First-principles data

When CdCl₆NaPu (P3̄1c, trigonal) is calculated with r²SCAN+rVV10, the mean atomic volume is 26.9 Å^3/atom. We ran r²SCAN+rVV10 on laitakarite (Bi₄Se₃) (R3̄m, rhombohedral) and found that its compression modulus is 38 GPa. When F₆FrOs (R3̄, rhombohedral) is calculated with r²SCAN, the per-atom electron population of the occupied Os(5d) states is 5.0, the occupied Os 5d band center relative to the valence band maximum is -4.26 eV, the per-atom electron population of the occupied F(2p) states is 5.5 and the occupied F 2p band center relative to the valence band maximum is -3.85 eV. We ran r²SCAN on GeO₇Y₃ (C222₁, orthorhombic) and found that its Bader partial charge averaged over Y sites is 2.24 e, its Bader partial charge averaged over Ge sites is 2.54 e and its Bader partial charge averaged over O sites is -1.32 e. When CoPt₃Sc₄ (I4/mmm, tetragonal) is calculated with r²SCAN, the elastic stiffness C11 is 200 GPa, the elastic stiffness C12 is 81.0 GPa, the elastic stiffness C13 is 119 GPa, the elastic stiffness C33 is 159 GPa, the elastic stiffness C44 is 57.2 GPa and the elastic stiffness C66 is 45.8 GPa. When Au₃La₃Y₂ (Immm, orthorhombic) is calculated with r²SCAN, the compression modulus is 58 GPa. We ran r²SCAN on NiPSb (P2₁/c, monoclinic) and found that its average volume of nickel atoms by Bader partitioning is 12.1 Å³, its average volume of antimony atoms by Bader partitioning is 21.8 Å³ and its average volume of phosphorus atoms by Bader partitioning is 17.9 Å³. We ran r²SCAN on GeSc₆Te₂ (Pnma, orthorhombic) and found that its average volume of scandium atoms by Bader partitioning is 16.6 Å³, its average volume of germanium atoms by Bader partitioning is 33.4 Å³ and its average volume of tellurium atoms by Bader partitioning is 36.8 Å³. When Pd₃Pt₂Zn₂ (C2/m, monoclinic) is calculated with r²SCAN, the per-atom electron population of the occupied Pd(4d) states is 9.4, the mean energy of the filled palladium 4d states measured from the Fermi level is -2.61 eV, the per-atom electron population of the occupied Pt(5d) states is 9.2, the mean energy of the filled platinum 5d states measured from the Fermi level is -2.93 eV, the per-atom electron population of the occupied Zn(3d) states is 10 and the mean energy of the filled zinc 3d states measured from the Fermi level is -7.17 eV. We ran r²SCAN on AuInP₂ (C2/m, monoclinic) and found that its elastic stiffness C44 is 28.2 GPa, its elastic stiffness C55 is 32.7 GPa, its elastic stiffness C66 is 36.0 GPa, its elastic stiffness C15 is 29.6 GPa, its elastic stiffness C25 is -16.1 GPa and its elastic stiffness C35 is 10.9 GPa. We ran r²SCAN on Cu₃O₄ (Ibam, orthorhombic) and found that its elastic stiffness C44 is 38.8 GPa, its elastic stiffness C55 is 66.3 GPa and its elastic stiffness C66 is 62.0 GPa. We ran HSE on Ga₂S₄Te (I4/m, tetragonal) and found that its computed minimum vertical gap between the valence and conduction bands is 3.03 eV, its computed E_g (with SOC) is 2.60 eV and its computed direct band gap with SOC is 2.91 eV. When Ni₄P₄VZr₄ (I4/m, tetragonal) is calculated with r²SCAN, the imaginary part of the dielectric constant due to interband transitions at 0.5 eV is 53, the imaginary part of the dielectric constant due to interband transitions at 0.75 eV is 42, the imaginary part of the dielectric constant due to interband transitions at 1 eV is 27, the imaginary part of the dielectric constant due to interband transitions at 1.25 eV is 27, the imaginary part of the dielectric constant due to interband transitions at 1.5 eV is 22 and the imaginary part of the dielectric constant due to interband transitions at 2 eV is 14. We ran r²SCAN+rVV10 on Al₂H₄O₉Si₂ (Cc, monoclinic) and found that its slope of E_g versus pressure is 50.5 meV/GPa, its computed volumetric deformation potential of the energy gap is -2.71 eV, its computed derivative of the smallest direct gap with respect to ln V is -2.05 eV and its inverse volume compressibility is 53.6 GPa. When Al2H4O9Si2 (kaolinite, P1) is measured, the bulk modulus is 47.9 GPa. We ran r²SCAN+rVV10 on Eu₂I₅Rb (P2₁/c, monoclinic) and found that its modulus of the Eu atomic spin moment with SO coupling is 6.92 Bohr magnetons and its total spin moment M_spin with spin–orbit coupling (SOC) is 13.96 μB per formula unit. We ran r²SCAN+rVV10 on BiFrPo₂ (R3̄m, rhombohedral) and found that its density-of-states mass of conduction electrons is 0.12 mₑ, its conduction band effective density of states N_c at room temperature is 1.1e+18 per cm³, its energy separation to the next conduction band is 1.31 eV, its valence-band hole effective mass is 0.89 mₑ, its DOS effective mass m*_DOS (holes) is 4.5 mₑ and its effective DOS N_v (T = 300 K) is 2.4e+20 per cm³. We ran r²SCAN on Al₄Mo₂Zr (I4/mmm, tetragonal) and found that its imaginary part of the dielectric constant due to interband transitions at 0.5 eV is 80, its imaginary part of the dielectric constant due to interband transitions at 0.75 eV is 54, its imaginary part of the dielectric constant due to interband transitions at 1 eV is 35, its imaginary part of the dielectric constant due to interband transitions at 1.25 eV is 32, its imaginary part of the dielectric constant due to interband transitions at 1.5 eV is 26 and its imaginary part of the dielectric constant due to interband transitions at 2 eV is 17. We ran r²SCAN on Ag2Ga4Al3 (P-1) and found that its zz component of the Ag electric-field-gradient tensor in its principal axis system is -3.64 ×10²¹ V/m² and its EFG asymmetry parameter η at the Ag site is 0.56. When LaO₆RhTi (C2, monoclinic) is calculated with r²SCAN, the electron band mass is 8.30 mₑ. When Sr5AgAu2 (I4/mcm) is calculated with r²SCAN, the R at λ = 450 nm is 69 %, the R at λ = 550 nm is 73 %, the R at λ = 633 nm is 70 % and the R at λ = 650 nm is 71 %. We ran r²SCAN+U+rVV10 on K2Tl2MnCl6 (C2/m) and found that its max. atomic-sphere spin moment m_s is 4.52 Bohr magnetons. When MoNbTi (Fmm2, orthorhombic) is calculated with r²SCAN, the Ti–Mo nearest-neighbor distance is 2.65 Å and the Nb–Mo nearest-neighbor distance is 2.69 Å. When AlMg₅Rh₆ (Immm, orthorhombic) is calculated with r²SCAN, the zz component of the Al electric-field-gradient tensor in its principal axis system is 0.20 ×10²¹ V/m², the EFG asymmetry parameter η at the Al site is 0.36, the Al quadrupolar coupling constant C_Q (absolute value) is 0.702 MHz and the highest ν_NQR(Al) is 0.206 MHz. When Na3Nd2DySe6 (C2/m) is calculated with r²SCAN+rVV10, the hole effective mass at 5° from the c* axis is 1.0 mₑ and the effective mass of holes in the plane normal to that direction is 1.1 mₑ.